First-principles data

compound & space group & system & method & remark & result & experimental value \\
\hline
KAgO$_{2}$ & Pmmm & neutral K monovacancy, 32-atom supercell, elemental reference states & SevenNet-l3i5 (machine-learned potential) & - & E$_{form}$ 2.72 eV & - \\
ordered YOBr$_{0.5}$I$_{0.5}$ & P4mm & neutral Br monovacancy, 48-atom supercell, elemental reference states & PET-OMat-S+D3(BJ) (machine-learned potential) & - & E$_{form}$ 3.58 eV & - \\
Mg$_{4}$IrCu (110) & P4/mmm & t$_{film}$ = 9.1 Å & r2SCAN & - & average nearest-neighbour interatomic distance 2.619 Å; film thickness t from the outermost nuclear positions 6.996 Å; shortest interatomic distance 2.561 Å & - \\
copper germanide & I4/mmm & - & HSE06 & - & density of states N(E) averaged over approximately E$_{F}$ ± 0.2 eV 0.196 states/eV per atom; avg. Fermi velocity v$_{F}$ 10.79 10⁵ m/s & - \\
TiNbGe & P-62m & - & r2SCAN & - & density of states N(E) averaged over approximately E$_{F}$ ± 0.2 eV 0.680 states/eV per atom & - \\
VRh$_{3}$Ga$_{2}$ (110) & P4/mmm & t$_{film}$ = 4.0 Å & HSE12s & doubtful: it includes the strain energy of another functional's geometry & surface energy 2.00 J m-2 & - \\
NaSnF$_{2}$Cl (110) & P2$_{1}$/m & t$_{film}$ = 10.0 Å & HSE06 & doubtful: it includes the strain energy of another functional's geometry & surface energy 0.18 J m-2 & - \\
NbPt$_{8}$ & I4/mmm & neutral Pt monovacancy (next to 1 Nb and 11 Pt), Pt-rich case, periodic cell with 27 atoms & PBEsol & - & E$_{form}$ 1.70 eV & - \\
IrNi5 & Amm2 & (010) surface, 6.4 Å film & LDA & - & work function φ 4.53 eV & - \\
tin(II) bromide & P-3m1 & - & r2SCAN+rVV10 & - & lattice parameter a 4.303 Å; c lattice constant 6.326 Å; mass density 4.559 g/cm3; average nearest-neighbour interatomic distance 2.996 Å; mean interlayer d-spacing 6.325 Å & SnBr2 (Pnma): density 4.923 g/cm³ \\
barium hafnium sulfide & R-3c & - & HSE06 & - & calculated widest DOS gap near the Fermi level E$_{F}$ 1.968 eV; calculated HOMO-LUMO energy gap ΔE$_{HL}$ 1.968 eV & - \\
Ni$_{3}$Cu$_{4}$ (100) & C2/m & t$_{film}$ = 10.8 Å & PBEsol+DMFT & - & calculated energy gap 0.00 eV & - \\
Ta$_{2}$NbGa$_{2}$ (100) & P4/mbm & t$_{film}$ = 10.3 Å & HSE06 & doubtful: it includes the strain energy of another functional's geometry & surface energy 2.94 J m-2 & - \\
In5AlSb6 & P3m1 & neutral Sb vacancy (site 2 of 6), 36-atom cell, from the pure elements & N12 & doubtful: it includes the strain energy of another functional's geometry & E$_{form}$ 2.30 eV & - \\
ordered In$_{0.2}$Al$_{0.8}$As$_{0.6}$Sb$_{0.4}$ (010) & Imm2 & t$_{film}$ = 8.4 Å & SCAN & - & ionisation energy 5.10 eV & - \\
Ti$_{4}$NiGe$_{3}$ (100) & I4/mcm & t$_{film}$ = 9.7 Å & r2SCAN & doubtful & surface energy 2.10 J m-2 & - \\
K$_{2}$PbSeTe & P2$_{1}$/m & - & PBEsol & - & hole conductivity effective mass (directional harmonic mean) 0.615 mₑ & - \\
KGaSb$_{4}$ & Pnma & substitutional Al impurity at the Ga site, 1 of 8 replaced & r2SCAN0 & - & calculated widest DOS gap near the Fermi level E$_{F}$ 1.582 eV; calculated HOMO-LUMO energy gap ΔE$_{HL}$ 1.582 eV & - \\
chalcopyrite CuInSe2 & I-42d & As substituting for In, 25% As & r2SCAN & - & lattice parameter a 5.817 Å; c lattice constant 11.60 Å; mean dopant–neighbour distance over the 4 closest atoms 2.637 Å; atomic volume change ΔΩ/Ω$_{0}$ -0.107 % & - \\
Ir$_{4}$Cu (101) & I4/m & t$_{film}$ = 12.8 Å & HSEsol & doubtful: it includes the strain energy of another functional's geometry & surface energy 3.30 J m-2 & - \\
TaRh & P2/m & (001) surface, 11.3 Å film & PBEsol & - & density of states N(E) averaged over approximately E$_{F}$ ± 0.2 eV 0.864 states/eV per atom & - \\
Hf$_{2}$Zr$_{2}$FeNiAs$_{2}$ & Pm & - & LDA & - & calculated energy gap 0.00 eV & - \\
K$_{2}$SrZn$_{2}$S$_{4}$ & C2/m & - & HSE06 & - & average volume per atom 26.0 A^3/atom & - \\
MgSc$_{3}$Pt$_{2}$ & Pmc2$_{1}$ & substitutional Zr impurity at the Sc site (site 1 of 3), 1 of 12 replaced & PBEsol & - & substitution energy 0.33 eV & - \\